First-principles data

The reaction O-H* + O-SiH2I* → (O)2SiH2* + HI (later ligand exchange; following O-H* + SiH2I2 → O-SiH2I* + HI; the grafted Si is bonded to one O of the surface) on amorphous SiO2 surface with an OH density of 4.1 nm⁻² (surface supercell of 1.45 nm²) was studied in r2SCAN+rVV10 (remark: one patch of a glass that a learned potential made), where its length of the new Si-O bond in the product equals 1.65 Å and its length of the new H-O bond in the product equals 0.97 Å.